Calculated properties

gaseous MoF5(NiPr2)⁻, doublet, anion of: (diisopropylamido)pentafluoromolybdenum / ωB97X-D3(BJ) / length of the shortest bond between central Mo and ligand F 1.886 Å / longest centre–ligand distance r_max(Mo–F) 1.945 Å / d(Mo–N) 1.943 Å / narrowest F–Mo–F angle 86 ° / θ_max(F–Mo–F) 177 ° / min ∠F-Mo-N 90 °